Simulation summary

compound & space group & case & functional & remark & result \\
\hline
zinc-blende Si0.5Ge0.5 & - & B interstitial defect (B_i), an ordered alloy, charge -1, Cs symmetry, local vibrational mode: the 3rd highest of 5 found about its light atoms & r2SCAN meta-GGA & the defect has a further local mode, which wasn't calculated; may depend on the cell's size and k-points & ¹¹B→¹⁰B isotope shift of the harmonic frequency for the defect's B atom 20.7 cm^-1; isotopic shift Δν in the harmonic approximation (³⁰Si relative to ²⁸Si at a site 2.06 Å from the B of the defect) -1.9 cm^-1 \\
low quartz (SiO2) & - & Cu–B defect pair (Cu_i–B_Si), charge +1, C1 symmetry, local vibrational mode: the 2nd highest of 3, mostly of atoms other than the defect's B, in a phonon gap & r2SCAN meta-GGA & its lab check passed, but had no case like this & ¹¹B→¹⁰B isotope shift of the harmonic frequency for the defect's B atom 3.8 cm^-1 \\
wurtzite ZnO & - & H–Ag defect pair (H_i–Ag_Zn), charge 0, Cs symmetry, local vibrational mode: the 3rd highest of 4, a bend or wag of H across its bond to O & r2SCAN meta-GGA & - & change in harmonic vibrational frequency on ¹⁸O labelling of one ¹⁶O lying 0.98 Å from the H of the defect -3.3 cm^-1 \\
corundum (Al2O3) & - & C–C defect pair (C_O–C_Al), charge +3, C1 symmetry, local vibrational mode: the 2nd highest of 4, mainly a stretch of O-C & r2SCAN meta-GGA & its lab check passed, but had no case like this; the structure may be metastable in r2SCAN & harmonic vibrational frequency shift on substituting ¹³C for both ¹²C atoms of the defect -30.9 cm^-1; change in harmonic vibrational frequency on ¹⁸O labelling of one ¹⁶O lying 1.38 Å from the C of the defect -8.7 cm^-1 \\
wurtzite GaN & P6_3mc & Si–Fe defect pair (Si_Ga–Fe_Ga), charge +1, C1 symmetry, local vibrational mode: the highest of 7, mainly a stretch of N-Si & r2SCAN meta-GGA & may lie within the host's longitudinal optical band & harmonic vibrational frequency shift on substituting ³⁰Si for the defect's ²⁸Si -5.0 cm^-1; Δω_harm (¹⁴N → ¹⁵N at an N site 1.77 Å from the defect Si) -16.8 cm^-1 \\
cubic Y2O3 & - & H interstitial defect (H_i), charge -1, C3 symmetry, local vibrational mode: the highest of 2, 2-fold degenerate & r2SCAN meta-GGA & - & H→D isotope shift of the defect's harmonic vibrational frequency -319.6 cm^-1; H/D wavenumber ratio in the harmonic approximation on deuteration of the defect 1.392 \\
monoclinic HfO2 & P21/c & interstitial B, charge +3, C1 symmetry, local vibrational mode: the 2nd highest of 3 & r2SCAN meta-GGA & its lab check passed, but had no case like this; the structure may be metastable in r2SCAN & ¹¹B→¹⁰B isotope shift of the harmonic frequency for the defect's B atom 38.9 cm^-1 \\
ZnTe & F-43m & H–N defect pair (H_i–N_Te), charge 0, C3v symmetry, local vibrational mode: the 3rd highest of 5, 2-fold degenerate & r2SCAN meta-GGA & - & H→D isotope shift of the defect's harmonic vibrational frequency -24.4 cm^-1; H/D wavenumber ratio in the harmonic approximation on deuteration of the defect 1.053; change in harmonic vibrational frequency on ¹⁵N labelling of the ¹⁴N atom of the defect -13.8 cm^-1 \\
diamond cubic Si & Fd-3m & N–Te defect pair (N_i–Te_Si), charge +1, Cs symmetry, local vibrational mode: the 3rd highest of 3, mostly of atoms other than the defect's N & r2SCAN meta-GGA & - & change in harmonic vibrational frequency on ¹⁵N labelling of the ¹⁴N atom of the defect -1.1 cm^-1; isotopic shift Δν in the harmonic approximation (³⁰Si relative to ²⁸Si at a site 1.76 Å from the N of the defect) -9.6 cm^-1 \\
4H-SiC & P63mc & C on Si's site next to Ti on Si's site, 4H polytype, charge 0, C1 symmetry, local vibrational mode: the 4th highest of 5 found about its light atoms, mostly of atoms other than the defect's C, in a phonon gap & r2SCAN meta-GGA & its lab check passed, but had no case like this; the defect has a further local mode, which wasn't calculated & harmonic isotopic shift Δν relative to ¹²C on ¹³C labeling of the defect's C atom -1.0 cm^-1; ¹²C→¹³C isotope shift of the harmonic frequency for one C atom 1.63 Å from the defect's C -10.6 cm^-1 \\
diamond-cubic Ge & Fd-3m & Sn–Si defect pair (Sn_Ge–Si_Ge), at the measured lattice, charge 0, C3v symmetry, local vibrational mode: the highest of 2, 2-fold degenerate & r2SCAN meta-GGA & - & harmonic vibrational frequency shift on substituting ³⁰Si for the defect's ²⁸Si -10.4 cm^-1 \\
β-Ga2O3 & C2/m & Li on Ga's site next to N on O's site, charge 0, at a 6-fold site of Ga and a 3-fold site of O, C1 symmetry, local vibrational mode: the only one, mainly a stretch of O-N & r2SCAN meta-GGA & its lab check passed, but had no case like this & change in harmonic vibrational frequency on ¹⁵N labelling of the ¹⁴N atom of the defect -20.0 cm^-1; change in harmonic vibrational frequency on ¹⁸O labelling of one ¹⁶O lying 1.37 Å from the N of the defect -25.3 cm^-1 \\
zinc-blende CdTe & F-43m & interstitial H, charge +1, C3v symmetry, local vibrational mode: the highest of 2, mainly a stretch of Te-H & r2SCAN meta-GGA & - & H→D isotope shift of the defect's harmonic vibrational frequency -582.2 cm^-1; H/D wavenumber ratio in the harmonic approximation on deuteration of the defect 1.408 \\
2H-WSe2 & - & Ta–N defect pair (Ta_W–N_Se), 2H polytype, at the measured lattice, charge -1, Cs symmetry, local vibrational mode: the 3rd highest of 4 & r2SCAN meta-GGA & - & change in harmonic vibrational frequency on ¹⁵N labelling of the ¹⁴N atom of the defect -18.1 cm^-1 \\
2H-WS2 & P6_3/mmc & H–C defect pair (H_i–C_S), 2H polytype, at the measured lattice, charge -1, C3v symmetry, local vibrational mode: the 2nd highest of 4, a bend or wag of H across its bond to C, 2-fold degenerate & r2SCAN meta-GGA & - & harmonic isotopic shift Δν relative to ¹²C on ¹³C labeling of the defect's C atom -3.6 cm^-1 \\
BN & F-43m & interstitial H, charge -1, C3v symmetry, local vibrational mode: the highest of 2, mainly a stretch of B-H & r2SCAN meta-GGA & rough, as the stretch pulls hard on its neighbours & H→D isotope shift of the defect's harmonic vibrational frequency -728.8 cm^-1; H/D wavenumber ratio in the harmonic approximation on deuteration of the defect 1.382; harmonic isotope shift for ¹¹B → ¹⁰B at a B atom 1.18 Å from the defect's H 3.4 cm^-1 \\
Si2N2O & Cmc21 & N on O's site next to O on N's site, charge 0, C1 symmetry, local vibrational mode: the highest of 2, an asymmetric Si-N-Si stretch & r2SCAN meta-GGA & its lab check passed, but had no case like this & change in harmonic vibrational frequency on ¹⁵N labelling of the ¹⁴N atom of the defect -34.5 cm^-1; isotopic shift Δν in the harmonic approximation (³⁰Si relative to ²⁸Si at a site 1.59 Å from the N of the defect) -5.7 cm^-1 \\
CuAu-I ordered In0.5Ga0.5As & P-4m2 & H interstitial defect (H_i), In and Ga in alternate (001) planes (the real alloy is mostly random), charge +1, Cs symmetry, local vibrational mode: the 3rd highest of 3, a bend or wag of H across its bond to As & r2SCAN meta-GGA & less sure, as it changed much in a smaller cell & H→D isotope shift of the defect's harmonic vibrational frequency -107.2 cm^-1; H/D wavenumber ratio in the harmonic approximation on deuteration of the defect 1.356 \\
rhombohedral perovskite LaAlO3 & - & vacancy–N defect pair (V_La–N_O), charge +2, C1 symmetry, local vibrational mode: the highest of 3 found about its light atoms & r2SCAN meta-GGA & its lab check passed, but had no case like this; the structure may be metastable in r2SCAN; further local modes may be missing & change in harmonic vibrational frequency on ¹⁵N labelling of the ¹⁴N atom of the defect -22.0 cm^-1 \\
InGaZnO4 & P2/m & vacancy–Si defect pair (V_Zn–Si_Ga), Ga and Zn ordered in rows, charge -1, C1 symmetry, local vibrational mode: the 4th highest of 4 & r2SCAN meta-GGA & its lab check passed, but had no case like this & harmonic vibrational frequency shift on substituting ³⁰Si for the defect's ²⁸Si -7.9 cm^-1; change in harmonic vibrational frequency on ¹⁸O labelling of one ¹⁶O lying 1.67 Å from the Si of the defect -21.9 cm^-1 \\
monoclinic ZrO2 & - & H–Si defect pair (H_i–Si_Zr), charge +1, C1 symmetry, local vibrational mode: the 2nd highest of 6, a bend or wag of H across its bond to O & r2SCAN meta-GGA & - & change in harmonic vibrational frequency on ¹⁸O labelling of one ¹⁶O lying 0.99 Å from the H of the defect -1.7 cm^-1 \\
HfZrO4 & Pc & Al on Zr's site next to interstitial H, polar orthorhombic phase, Hf and Zr in alternate (001) planes, charge 0, C1 symmetry, local vibrational mode: the 2nd highest of 2 found about its light atoms, a bend or wag of H across its bond to O & r2SCAN meta-GGA & further local modes may be missing & H→D isotope shift of the defect's harmonic vibrational frequency -291.7 cm^-1; H/D wavenumber ratio in the harmonic approximation on deuteration of the defect 1.359; change in harmonic vibrational frequency on ¹⁸O labelling of one ¹⁶O lying 0.98 Å from the H of the defect -2.2 cm^-1 \\
c-BAs & - & H–H defect pair (H_i–H_i), charge 0, C3v symmetry, local vibrational mode: the highest of 6, mainly a stretch of B-H & r2SCAN meta-GGA & the cell may be too small & change in harmonic vibrational wavenumber upon substituting deuterium for both hydrogen atoms in the defect -702.7 cm^-1; ratio of harmonic wavenumbers before and after replacing both H atoms in the defect with deuterium 1.366; harmonic isotope shift for ¹¹B → ¹⁰B at a B atom 1.18 Å from the defect's H 9.0 cm^-1 \\
zircon (ZrSiO4) & - & H–vacancy defect pair (H_i–V_O), charge -1, C1 symmetry, local vibrational mode: the 2nd highest of 2 & r2SCAN meta-GGA & may lie within the host's longitudinal optical band & change in harmonic vibrational frequency on ¹⁸O labelling of one ¹⁶O lying 2.21 Å from the H of the defect -5.2 cm^-1 \\
zinc-blende AlAs & F-43m & O on As's site next to Si on Al's site, charge +1, C3v symmetry, local vibrational mode: the 4th highest of 5, in a phonon gap & r2SCAN meta-GGA & its lab check passed, but had no case like this & harmonic vibrational frequency shift on substituting ³⁰Si for the defect's ²⁸Si -4.9 cm^-1 \\
β-Si3N4 & - & H–Ti defect pair (H_i–Ti_Si), charge +1, C1 symmetry, local vibrational mode: the highest of 4, mainly a stretch of N-H & r2SCAN meta-GGA & rough, as the stretch pulls hard on its neighbours & H→D isotope shift of the defect's harmonic vibrational frequency -670.4 cm^-1; H/D wavenumber ratio in the harmonic approximation on deuteration of the defect 1.362; Δω_harm (¹⁴N → ¹⁵N at an N site 1.07 Å from the defect H) -5.7 cm^-1 \\